Computed values

reaction CH2C(O)CHCCHC* + O* → CHC(O)CHCCHC* + OH* on the Ru(0001) surface
functional: r2SCAN+rVV10//rev-vdW-DF2
remark: the same calculation in rev-vdW-DF2 missed its lab check
transition-state energy relative to the separately adsorbed reactants: 2.05 eV